Simulation summary

G0W0 with spin-orbit coupling predicts that Nb2SbO6F (Imma) has a theoretical VBM–CBM gap of 3.16 eV.
DFT (r2SCAN) gives PdCaLi (Pnma) a theoretical VBM–CBM gap of 0.00 eV.
hybrid DFT (HSE06) predicts that PdHF6 (C2/c) has a theoretical VBM–CBM gap of 1.72 eV.
DFT (r2SCAN) predicts that Sn2Zn2SbP3 (P222_1) has a theoretical VBM–CBM gap of 0.37 eV.